Within r2SCAN+U+rVV10, V2RbCsCl8 [R-3] is found to have a CBM effective mass of 18.00 m0. Within DFT-r2SCAN, Ca2CuF8 [C2/m] is found to have a CBM effective mass of 16.00 m0. UCu2K2S4 [C2/m] was studied in DFT-r2SCAN, where its CBM effective mass equals 15.00 m0. Within r2SCAN+rVV10, RbK3Na2Br6 [C2/m] is found to have a CBM effective mass of 0.38 m0. PbCaNa2O4 [P2/m] was studied in DFT-r2SCAN, where its CBM effective mass equals 0.36 m0. ReTlNa2Cl8 [P2/m] was studied in r2SCAN+rVV10, where its CBM effective mass equals 0.47 m0. NaBeScTe3 [Cmcm] was studied in r2SCAN+rVV10, where its CBM effective mass equals 0.59 m0. Within DFT-r2SCAN, Li3BS3 [Pnma] is found to have a CBM effective mass of 1.70 m0. Within r2SCAN+rVV10, C30H32N2O2S2Si2 [P-1] is found to have a CBM effective mass of 4.30 m0. Within r2SCAN+rVV10, NaAgZn2Cl6 [C2/c] is found to have a CBM effective mass of 0.40 m0. Within r2SCAN+rVV10, Ba2CN2Br2 [C2/m] is found to have a CBM effective mass of 0.55 m0. PtBa2F6 [Cmce] was studied in DFT-r2SCAN, where its CBM effective mass equals 16.00 m0. OsLa6NaI12 [R-3] was studied in r2SCAN+rVV10, where its CBM effective mass equals 33.00 m0. RhSeBr [P21/m] was studied in r2SCAN+rVV10, where its CBM effective mass equals 0.47 m0. TcTl2Br4Cl2 [C2/m] was studied in r2SCAN+rVV10, where its CBM effective mass equals 1.60 m0. Within DFT-r2SCAN, Ga2MnSe4 [I-42m] is found to have a CBM effective mass of 0.22 m0. Within DFT-r2SCAN, RhY2SrO6 [P21/c] is found to have a CBM effective mass of 26.00 m0. Within r2SCAN+rVV10, SnAg2Cl4 [I41/amd] is found to have a CBM effective mass of 0.84 m0. cubic CaCsBr3 was studied in r2SCAN+rVV10, where its CBM effective mass equals 0.44 m0. Within DFT-r2SCAN, Ag4K2Se3 [C2/m] is found to have a CBM effective mass of 0.23 m0. Within r2SCAN+rVV10, Cd4MgSe5 [R3m] is found to have a CBM effective mass of 0.13 m0. Within DFT-r2SCAN, NpKCsO4 [I4mm] is found to have a CBM effective mass of 2.30 m0. Within r2SCAN+rVV10, SiCl2 [Pnma] is found to have a CBM effective mass of 0.44 m0. RbCsGeO2S [C2/m] was studied in DFT-r2SCAN, where its CBM effective mass equals 0.42 m0.